DFT results

## YRh3C (Pm-3m), (111) surface, ending in C over YRh3
DFT-r2SCAN results
work function Φ: 4.32 eV

## LaRh2P2 (P4/nmm), (101) surface, ending in half a plane of La over RhP
DFT-r2SCAN results
work function Φ: 2.77 eV

## TbCr4Al8 (I4/mmm, tetragonal), (110)-oriented surface, terminated by 2 Al, with 2 Al and TbCr2 beneath
DFT-r2SCAN results
work function Φ: 4.54 eV

## VMnAs (P4/nmm, tetragonal), (110)-oriented surface, terminated by a half layer of V, with MnAs beneath
DFT-r2SCAN results
work function Φ: 3.97 eV

## MnPd6In (P4/mmm, tetragonal), (100)-oriented surface, terminated by 4 Pd, with MnPd2In beneath
DFT-r2SCAN results
work function Φ: 4.87 eV

## UCu4Al8 (I4/mmm, tetragonal), (101)-oriented surface, Al-terminated, with Cu2Al2 beneath
DFT-r2SCAN results
work function Φ: 4.34 eV

## Nb3Au (Pm-3n, cubic), (211)-oriented surface, Nb-terminated, with NbAu beneath
DFT-r2SCAN results
work function Φ: 4.04 eV

## V2AlC MAX phase (P63/mmc), (10-11) surface, ending in C over Al
DFT-r2SCAN results
work function Φ: 4.73 eV

## MnFe3Si4 (R3, rhombohedral), (11-20)-oriented surface, Si-terminated, with FeSi beneath
DFT-r2SCAN results
work function Φ: 4.94 eV

## NbCrGe (P-62m, hexagonal), (0001)-oriented surface, Nb3Ge-terminated, with Cr3Ge2 beneath
DFT-r2SCAN results
work function Φ: 3.70 eV

## Ce3Ga4Cl (I4/mcm, tetragonal), (101)-oriented surface, Ga-terminated, with CeGa beneath
DFT-r2SCAN results
work function Φ: 3.51 eV

## Pd2Si (P-62m), (10-10) surface, ending in Pd over Si
DFT-r2SCAN results
work function Φ: 4.68 eV
experiment: Pd2Si (P-62m): work function = 5.1 eV

## Y5Mg13Cu5 (Cmcm, orthorhombic), (021)-oriented surface, Mg-terminated, with Mg and YMg2Cu beneath
DFT-r2SCAN results
work function Φ: 3.28 eV

## SrLaO (C2/m), (100) surface, ending in Sr over Sr and 2 La
r²SCAN+rVV10 results
work function Φ: 2.86 eV

## Ti3W (Fm-3m, cubic), (100)-oriented surface, TiW-terminated, with 2 Ti beneath
DFT-r2SCAN results
work function Φ: 3.61 eV

## nickel disilicide (Cmce, orthorhombic), (001)-oriented surface, terminated by 2 Si, with Si beneath
DFT-r2SCAN results
work function Φ: 4.72 eV
experiment: NiSi2 (Fm-3m): work function = 5.03 eV

## MgZn3Ga2 (Immm), (121) surface, ending in Zn over Zn and 2 Ga
DFT-r2SCAN results
work function Φ: 4.27 eV

## Mg4Rh3Cu (I4/mmm), (101) surface, ending in Cu over Mg
DFT-r2SCAN results
work function Φ: 4.13 eV

## Ho5Mg24 (I-43m, cubic), (100)-oriented surface, terminated by 2 Mg, with 4 Mg beneath
DFT-r2SCAN results
work function Φ: 3.38 eV

## CoBe5 (F-43m), (111) surface, ending in Be over Be and Co
DFT-r2SCAN results
work function Φ: 5.09 eV

## Sc2Mg2CuAu2Zn (P-4m2, tetragonal), (001)-oriented surface, ScMg-terminated, with CuAu beneath
DFT-r2SCAN results
work function Φ: 3.31 eV

## Ta4NiP (P4/mcc, tetragonal), (101)-oriented surface, terminated by 2 Ta, with NiP beneath
DFT-r2SCAN results
work function Φ: 4.19 eV

## CuPtPSe2 (Cmc21), (010) surface, ending in Cu over Se
DFT-r2SCAN results
work function Φ: 4.30 eV

## CuMnCr4Se8 (F-43m, cubic), (111)-oriented surface, terminated by a half layer of Cr, with Mn beneath
DFT-r2SCAN results
work function Φ: 5.14 eV

## kappa-Zr9Mo4O3, (11-20)-oriented surface, Zr-terminated, with 2 Zr beneath
DFT-r2SCAN results
work function Φ: 3.23 eV

## yttrium monosilicide (Pnma, orthorhombic), (100)-oriented surface, Y-terminated, with Si beneath
DFT-r2SCAN results
work function Φ: 2.43 eV

## BaSrPd2P2 (P-3m1, trigonal), (0001)-oriented surface, terminated by a half layer of Ba, with PdP beneath
DFT-r2SCAN results
work function Φ: 1.37 eV

## Zr5C4N (R-3m, rhombohedral), (10-11)-oriented surface, terminated by a half layer of N, with Zr beneath
DFT-r2SCAN results
work function Φ: 3.55 eV

## Ti2InC MAX phase, (10-10)-oriented surface, terminated by In (out of Ti2In), with 2 Ti (out of Ti2In) and 2 C beneath
DFT-r2SCAN results
work function Φ: 4.06 eV

## Li2AuSn2 (I4_1/amd, tetragonal), (101)-oriented surface, Li-terminated, with Au beneath
DFT-r2SCAN results
work function Φ: 3.99 eV

## Ni2FeO4 (Fd-3m, cubic), (100)-oriented surface, Ni2O4-terminated, with Fe beneath
DFT-r2SCAN results
work function Φ: 5.77 eV

## CsCl-type DyMg, (100)-oriented surface, Dy-terminated, with Mg beneath
DFT-r2SCAN results
work function Φ: 2.90 eV